Computed values

gaseous SiF2BrI, name: bromodifluoroiodosilane by binary-encounter-Bethe (BEB) theory on Hartree-Fock orbitals with an ωB97M-V threshold (remark: this method missed its lab check) → maximum total ionisation cross section by electron impact 12.0 Å²
amorphous Ga-Zn oxide (Ga:Zn = 1:5), O atom (bonded to 4 Zn; 2.85 Å from the defect) at an O vacancy holding one H (charge +1; as H on metal; the missing O was bonded to 5 Zn; nearest metals Zn at 2.1 Å, Zn at 2.1 Å, Zn at 2.4 Å, Zn at 2.4 Å and Zn at 2.8 Å) by r²SCAN (remark: such values missed their lab check; a learned potential made the glass; the sign means little, as η is near 1) → ¹⁷O NMR quadrupolar coupling parameter C_Q -2.81 MHz, asymmetry parameter η of the electric field gradient tensor 0.96
water-induced Si–O bond scission of Si(OH)2F-OH in aqueous medium, 3 further explicit waters, in pure water, associative path by PBE0-D3(BJ)/SMD//B3LYP-D4 (remark: this method missed its lab check) → Gibbs free energy of the fourth transition state (Si-O bond cleavage) relative to the separated reactants at 25 °C 38.3 kJ mol⁻¹, relative Gibbs energy of the post-reaction complex (25 °C, separated reactants as zero) 0.3 kJ mol⁻¹
a-SiO2 with an areal Si-CH3 density of 4.1 per nm², one impact of a neutral 25 eV H atom, incident along the normal, aimed at a point 0.1 Å from the highest Si atom, on a line that passes 1.28 Å from H 1.7 Å above the top and 1.40 Å from C 0.8 Å above the top, slab at 0 K by r2SCAN molecular dynamics (remark: not checked against measurements; the pseudopotentials make the closest collision's repulsion too low; one trajectory, not a mean; a learned potential made the glass) → kinetic energy of the scattered H 22.07 eV, H energy retention on reflection 88.3 %, angle of reflection θr of H relative to the normal 24 °, θ_scat of reflected H (measured from the incident direction) 156 °
the gas-phase ligand exchange NiCl2 + In(CH3)3 → Ni(CH3)Cl + In(CH3)2Cl by collision-limit rate theory on PW6B95-D3(BJ)//ωB97X-D3(BJ) (remark: not checked against measurements; no saddle was found, and the real rate may be far lower; the pair may be trapped as a complex) → upper-bound log₁₀[k∞(100 °C)/(cm³ molec⁻¹ s⁻¹)] -9.6, upper-bound log₁₀[k∞(200 °C)/(cm³ molec⁻¹ s⁻¹)] -9.5, upper-bound log₁₀[k∞(300 °C)/(cm³ molec⁻¹ s⁻¹)] -9.5, upper-bound log₁₀[k∞(400 °C)/(cm³ molec⁻¹ s⁻¹)] -9.5
pristine Co(0001), C atom (bonded to 3 H and Ga, and to Co of the surface) of intact adsorbed GaMe3, coverage 1.19 per nm² by PBEsol ΔSCF on r2SCAN+rVV10 geometries (remark: its lab check passed, but had no case like this; at best metastable, as a reacted form is lower) → C 1s core-level binding energy (CLBE, Fermi-level reference, aligned to one measured peak) 283.12 eV
amorphous 3:1:2 indium-gallium-zinc oxide, In atom (bonded to 5 O and 1 H; to 5 O without the defect; 1.91 Å from the defect) at interstitial H (charge -1; as H on metal; nearest metals Zn at 1.7 Å, In at 1.9 Å, In at 2.2 Å, In at 2.8 Å and In at 3.2 Å) by HSE06 on r2SCAN geometries (remark: such values missed their lab check, which had only other elements; a learned potential made the glass; usually not the lowest form at this charge) → indium-115 quadrupolar coupling C_Q -313 MHz
polar Pca2_1 HfO2(111) slab between the (0001) faces of two ruthenium electrodes shorted together, 6 cation planes thick, hcp Ru strained to fit the film, abrupt single-domain model, polarization counted from cubic fluorite, polarized from bottom to top, with one O vacancy just above cation plane 4 from the bottom (by its place in the cubic fluorite), on a site that is fourfold in the bulk, one per 45 Å², neutral cell, planes counted from the interface that the polarization points away from by r2SCAN+rVV10 (remark: not checked against measurements) → DOS(EF) of cation plane 1 0.11 per eV per cation, DOS(EF) of cation plane 2 0.0059 per eV per cation, DOS(EF) of cation plane 3 0.018 per eV per cation, DOS(EF) of cation plane 4 0.23 per eV per cation, DOS(EF) of cation plane 5 0.097 per eV per cation, DOS(EF) of cation plane 6 0.14 per eV per cation
reaction Ni(dmap)2* → Ni(dmap)* + dmap* on Al/Ni-terminated NiAl(110) precovered with 1.8 CH3CH(CH2)CH3 per nm², 1.64 nm² cell, dmap: 1-dimethylamino-2-propoxide by harmonic transition-state theory on RPBE//rev-vdW-DF2 (remark: the path may rise further; any barrier to entering the layer is left out; only an estimate, as no saddle converged; may be too fast, as any rise to the separated fragments isn't counted; DFT didn't follow the whole path) → log10 of the reactive sticking probability at 300 °C, assuming no blocking by the layer -6.9
reaction Cu(dmap)2* → Cu(CH3N(CH3)CH2C(CH3)O)(dmap)* + H* on Al/Cu-terminated θ-CuAl2(101), dmap: 1-dimethylamino-2-propoxide by harmonic transition-state theory on rev-vdW-DF2 (remark: this method missed its lab check on barriers; a bond is so stretched that an adsorbate may be little more than its pieces; the barrier may be far too high, as the path may not begin at the reactant's lowest pose; it probably has a faster way to split) → log10(kf/s⁻¹) at 200 °C -1.5, log10(kf/s⁻¹) at 300 °C 1.1, log10(kf/s⁻¹) at 400 °C 3.0, log10(k_rev/s⁻¹) at 300 °C, per site at unit coverages 6.9
tetragonal ZrO2:Ca,Mo (P42/nmc, 6.25% Ca and 6.25% Mo relative to all cations), stress-free, one quasi-random Zr28Ca2Mo2O64 cell by r²SCAN (remark: the same calculation in r2SCAN+rVV10 missed its lab check) → energy relative to the polar orthorhombic Pca2_1 phase -19.7 meV per formula unit
a-Ga2O3, O atom (bonded to 3 Ga; 3.14 Å from the defect) at interstitial H (charge +1; as a hydroxyl; nearest metals Ga at 2.4 Å, Ga at 2.5 Å, Ga at 3.0 Å, Ga at 3.1 Å and Ga at 3.2 Å) by r²SCAN (remark: such values missed their lab check; a learned potential made the glass) → ¹⁷O NMR quadrupolar coupling parameter C_Q 6.06 MHz, asymmetry parameter η of the electric field gradient tensor 0.13